[G₀W₀@r2SCAN] lithium orthotitanate (space group Cmcm): calculated minimum direct band gap (G0W0+SOC) = 7.87 eV, calculated difference between the direct and fundamental band gaps (G0W0+SOC) = 0.00 eV
[G₀W₀@r2SCAN (with r2SCAN's spin-orbit coupling added)] Ca₃GeSe₂S₂ (space group P2₁): calculated minimum direct band gap (G0W0+SOC) = 2.09 eV, calculated difference between the direct and fundamental band gaps (G0W0+SOC) = 0.00 eV
[G₀W₀@r2SCAN (with r2SCAN's spin-orbit coupling added)] Zn₄InAlAs₂Se₄ (space group C2): calculated minimum direct band gap (G0W0+SOC) = 2.12 eV, calculated difference between the direct and fundamental band gaps (G0W0+SOC) = 0.00 eV
[G₀W₀@r2SCAN (with r2SCAN's spin-orbit coupling added)] La4Pd2ThTe8 (space group C2): calculated minimum direct band gap (G0W0+SOC) = 1.17 eV, calculated difference between the direct and fundamental band gaps (G0W0+SOC) = 0.05 eV